With the study of a defect in DD-RSH-CAM (with r2SCAN's lattice and size correction), we obtain for interstitial Fe in MgSiAsP (space group I212121) a deepest defect level from the nearest band edge (DD-RSH-CAM) of 0.56 eV.

With r²SCAN, we obtain for CaYIr4 (space group F-43m) a bulk modulus of 199 GPa.

Calculations on KInMo6S6 (space group P-6) with r²SCAN yield an elongation of the equilibrium morphology of 7.1, a flatness of the equilibrium crystal habit of 1, a largest {hkl} Wulff area fraction of 89 %, a mean specific surface energy of the Wulff polyhedron of 0.22 J/m^2, a 5 nm particle formation energy of -0.725 eV per atom and a sphericity Ψ of the equilibrium particle shape of 0.65.

Calculations on a neutral In vacancy in indium monoselenide (space group I4/mmm) with r²SCAN yield a change in total cell magnetization due to one vacancy of 0.00 Bohr magnetons.

With r2SCAN+rVV10, we obtain for Bi4GeTe6S (space group P-3m1) a cell volume per atom of 32.2 Å³/atom.

Calculations on Zr9C4O2(10-3) surface (space group C2/m) with r²SCAN yield a workfunction of 3.20 eV.

With r2SCAN+rVV10, we obtain for Zr10Sn7 (space group P-31m) a shear modulus of elasticity of 60 GPa and a Young's modulus of elasticity of 154 GPa.

Calculations on Y2GeO5 (space group C2/c) with HSE yield a calculated lowest direct bandgap of 5.87 eV, a ρ of 4.82 g/cm³ and an energy relative to competing phases of -14 meV atom⁻¹. Experiment gives Y2GeO5 (phase not stated) a density of 4.83 g/cm³.

With r2SCAN+rVV10, we obtain for Ba3Rh(CN)3 (space group P6_3/m) a ΔHf of -0.76 eV per atom.

Calculations on NbRh2 (space group Cmmm) with r²SCAN yield a ΔHf of -0.55 eV per atom.

Calculations on Bi3AlO6 (space group Cmc21) with HSE yield a calculated energy gap of 3.89 eV.

With r²SCAN, we obtain for MgHgSe2(010) surface (space group Pmn2_1) an E_surf of 0.21 J/m^2.

With r²SCAN, we obtain for cadmium pyrotantalate (space group C2/m) a ρ of 6.82 g/cm³, an energy relative to competing phases of 74 meV atom⁻¹ and a cohesive energy (E_coh) of 5.88 eV per atom.

With r²SCAN, we obtain for KCdAsO4(100) surface (space group Pnma) an E_vac − E_VBM of 5.74 eV.

With r²SCAN, we obtain for MgCu3 (space group P6_3/mmc) a bulk modulus of 111 GPa.

With a learned potential (on structures that it relaxed and DFT didn't), we obtain for BiInO4 (space group P2/c) (ion: O, by: vacancy, directions: 3) an O vacancy migration barrier for 3D diffusion (machine-learning potential) of 1.41 eV.

Calculations on the (131) surface of Tl5Pb (space group Cmmm) with r²SCAN yield an E_surf of 0.34 J/m^2.

With r²SCAN, we obtain for a neutral N vacancy in Y9In3N2 (space group P-3m1) a change in total cell magnetization due to one vacancy of 1.29 Bohr magnetons.

Calculations on Sc2In2S (space group R-3m) with HSE yield a calculated energy gap of 0.00 eV.

Calculations on 413 MAX phase AlTi4N3 with r²SCAN yield a bulk resistivity at room temperature of 45.3 micro-ohm cm. When it is measured, the resistivity is 200 μΩ cm (ceramic).

Calculations on Sc2Se5O13 (space group P-1) with r²SCAN yield a bulk modulus of 29 GPa.

Calculations on Zr3N(10-10) surface (space group P6_322) with r²SCAN yield an E_surf of 1.99 J/m^2.

Calculations on BiInO2 (space group P6_3/mmc) with r²SCAN yield an area fraction of {0001} facets in the Wulff shape of 0.5 %.

With r²SCAN, we obtain for Mn2Al2B (space group Cmcm) a ρ of 4.88 g/cm³, a cohesive energy (E_coh) of 4.26 eV per atom and a density of states at the Fermi level of 0.405 per eV per atom.

With the study of doping limits (r2SCAN, against HSE06's band edges), we obtain for chalcopyrite AgGaSe2 (space group I-42d) an n-type doping limit below the CBM of 0.263 eV and a p-type Fermi level limit above Ev of -0.25 eV.

Calculations on FeO2 (space group P42/mnm) with r²SCAN yield a shear modulus of elasticity of 71 GPa and a Young's modulus of elasticity of 181 GPa.

Calculations on Sr7Pb3N2 (space group Cmmm) with r²SCAN yield a ΔHf of -0.79 eV per atom.

With r²SCAN, we obtain for Sb2AsSe2(20-1) surface (space group C2/m) an E_surf of 0.12 J/m^2.

Calculations on TlIn3Se4 (space group I422) with G0W0 with spin-orbit coupling yield a calculated energy gap of 1.07 eV.

Calculations on BaPdP2O7 (space group Pnma) with HSE yield a calculated energy gap of 2.73 eV.

Calculations on Cu(BF4)F (space group C2/c) with r²SCAN yield a ΔHf of -2.53 eV per atom.

With r²SCAN, we obtain for Sc2In3(210) surface (space group P4/m) a workfunction of 3.95 eV.